First-principles data

rutile-type silicon(IV) oxide, (110) surface plane, 8.9 Å film by WC (remark: doubtful: it includes the strain energy of another functional's geometry) => surface energy per unit area 1.41 J/m2 [measured: SiO2 (phase not stated): mean surface energy = 0.287 J/m² (surface free energy in vacuo)]
Ta2V in I4/mmm, (110) surface, 11.2 Å film by vdW-DF-cx (remark: doubtful: it includes the strain energy of another functional's geometry) => surface energy per unit area 2.75 J/m2
TiNbRu4Al2 in R-3m, (11-20) surface, 10.7 Å film by r2SCAN (remark: doubtful: it includes the strain energy of another functional's geometry) => surface energy per unit area 2.62 J/m2
rhombohedral elemental bismuth in R-3m, (10-11) surface plane, 7.5 Å film by BLYP (remark: doubtful: it includes the strain energy of another functional's geometry) => surface energy per unit area 0.04 J/m2 [measured: Bi (phase not stated): mean surface energy = 0.501 J/m² (509 to 518 K)]
BaNi2As2 in C2/m, (001) surface plane, 11.9 Å film by PBE => surface energy per unit area 0.59 J/m2
Mg2SnZn3S3Se3 in P31m, (10-10) surface, 18.1 Å film by PET-OMat-S+D3(BJ) (machine-learned potential) => surface energy per unit area 0.40 J/m2
MnCrGa2 in Fm-3m, (110) surface plane, 8.2 Å film by PET-OMat-S (machine-learned potential) => surface energy per unit area 1.18 J/m2
half-Heusler HfNiSi, (110) surface plane, 10.1 Å film by PW91 (remark: doubtful: it includes the strain energy of another functional's geometry) => surface energy per unit area 2.45 J/m2
wurtzite MgTe in P63mc, (10-10) surface, 4.0 Å film by PBEsol => surface energy per unit area 0.30 J/m2
cobalt monoboride in Pnma, (100) surface plane, 10.2 Å film by PBE (remark: doubtful: it includes the strain energy of another functional's geometry) => surface energy per unit area 3.04 J/m2
Cu2SeBr in R3m, (11-20) surface, 5.8 Å film by PBEsol => surface energy per unit area 0.35 J/m2
NaGa4 in I4/mmm, (100) surface, 6.3 Å film by PBEsol => surface energy per unit area 0.72 J/m2
indium metal in Im-3m, (110) surface plane, 5.4 Å film by PBEsol (remark: doubtful: it includes the strain energy of another functional's geometry) => surface energy per unit area 0.49 J/m2 [measured: In (I4/mmm): mean surface energy = 0.63 J/m² (generally measured just below the melting point)]
RuAl2 in P-3m1, (10-10) surface plane, 4.9 Å film by PBEsol => surface energy per unit area 1.70 J/m2
InGaPSb in P3m1, (11-20) surface plane, 8.4 Å film by PBE (remark: doubtful: it includes the strain energy of another functional's geometry) => surface energy per unit area 0.39 J/m2
HfMoN2 in P-6m2, (11-20) surface plane, 3.6 Å film by LDA (remark: doubtful: it includes the strain energy of another functional's geometry) => surface energy per unit area 1.87 J/m2
HfTiGe2 in Amm2, (010) surface plane, 7.7 Å film by PBE => surface energy per unit area 1.58 J/m2
ScVGe2Si2 in Amm2, (010) surface plane, 7.3 Å film by PBE (remark: doubtful: it includes the strain energy of another functional's geometry) => surface energy per unit area 1.40 J/m2
TaTi2C3 in Immm, (010) surface plane, 4.4 Å film by PBE => surface energy per unit area 1.81 J/m2
ThCr2Si2-type BaRu2As2 in I4/mmm, (101) surface, 7.9 Å film by PBEsol (remark: doubtful: it includes the strain energy of another functional's geometry) => surface energy per unit area 1.49 J/m2
WMo3N2 in Imm2, (100) surface plane, 8.4 Å film by PET-OMAD-S (machine-learned potential) => surface energy per unit area 2.00 J/m2
CsBrF6 in R-3, (11-20) surface, 4.0 Å film by PBE (remark: doubtful: it includes the strain energy of another functional's geometry) => surface energy per unit area 0.06 J/m2
γ''-iron mononitride, (110) surface plane, 5.9 Å film by LDA (remark: doubtful) => surface energy per unit area 1.94 J/m2
CoMn in R-3m, (10-10) surface plane, 4.9 Å film by PBE (remark: doubtful: it includes the strain energy of another functional's geometry) => surface energy per unit area 3.17 J/m2
B2 YRh in Pm-3m, (110) surface, 4.8 Å film by PBEsol => surface energy per unit area 1.28 J/m2
L12 ScPd3 in Pm-3m, (111) surface, 9.1 Å film by PBE (remark: doubtful: it includes the strain energy of another functional's geometry) => surface energy per unit area 1.50 J/m2
Mo2CoS4 in C2/m, (001) surface plane, 10.8 Å film by r2SCAN (remark: doubtful: it includes the strain energy of another functional's geometry) => surface energy per unit area 2.09 J/m2
NbVN2 in P3m1, (11-20) surface plane, 7.7 Å film by PET-OMat-S (machine-learned potential) => surface energy per unit area 1.26 J/m2
SrCaSbI in P4/mmm, (110) surface plane, 6.6 Å film by PET-MAD-S 1.6+D3(BJ) (machine-learned potential) => surface energy per unit area 0.35 J/m2
GaAl5 in C2/m, (100) surface plane, 6.0 Å film by PBEsol => surface energy per unit area 1.09 J/m2
lanthanum silver oxysulfide in P4/nmm, (100) surface plane, 4.1 Å film by PBE => surface energy per unit area 0.62 J/m2
CsCl-type ruthenium monoaluminide, (110) surface plane, 8.4 Å film by PET-OMAD-S (machine-learned potential) => surface energy per unit area 2.35 J/m2